Computed values

At the PBEsol+D3(BJ) level, a (010) slab of Au-In-Bi compound Au3In2Bi [C2/m] (10.8 Å thin film) shows a workfunction of 4.2 eV. According to SevenNet-l3i5 (machine-learned potential), Na4Li2MnBrCl7 [Pmm2] (close pair) has a pair interaction energy E_int (negative values indicate attraction) of -0.010 eV. At the Stillinger-Weber (force field) level, a (010) slab of Cd4S3Se [Cm] (10.6 Å thin film) shows a γ_surf of 0.9 J/m^2. At the PBEsol level, a (11-20) slab of CuGa2SiN4 [P-6m2] (8.0 Å thin film) shows a γ_surf of 1.7 J/m^2. According to r2SCAN, purple gold (AuAl2) has a lattice constant a of 6.005 angstrom. When it is measured, a = 6 Å (face-centred cubic). According to RPBE, a 2D form of WSSe [R3m] (layer number N = 1) (remark: doubtful: it includes the strain energy of another functional's geometry) has a formation energy from the elements of -0.6 eV atom⁻¹. At the MACE-MPA-0 (machine-learned potential) level, Ta3WMo2 [Amm2] shows a formation energy from the elements of -0.1 eV atom⁻¹. At the PBE+D3(BJ) level, an Au-on-Sn substitution (AuSn) (site 2 of 2) in lead tin oxide PbSn2O3 [P21/m] (1 out of 8) shows an energy of substitution of 2.9 eV. At the r2SCAN level, a (11-20)-oriented slab of Pd-Au compound PdAu (approx. thickness: 7 Å, orientation: {110} (parent cubic basis)) shows a workfunction of 4.8 eV. At the PBE level, a Ta-on-Zr substitution (TaZr) (site 1 of 2) in Zr2GeSiO8 [I-4] (1 out of 8) shows a lattice constant a of 4.846 angstrom, a c-axis length of 10.59 angstrom, an average nearest-neighbor distance at the 8-coordinate dopant site of 2.185 angstrom and a relative change in mean atomic volume of -0.486 %. At the PBEsol level, Ti3In [Imm2] shows a theoretical density of 6.080 g/cm3, an average nearest-neighbor distance of 2.890 angstrom, a lattice constant a of 2.933 angstrom, a lattice constant b of 9.531 angstrom, a c-axis length of 5.050 angstrom and an average distance between Ti and its 12 nearest neighbours of 2.924 angstrom. According to PET-OMat-S (machine-learned potential), the (11-20) surface of wurtzite CdS [P63mc] (4.1 Å film) has a γ_surf of 0.3 J/m^2.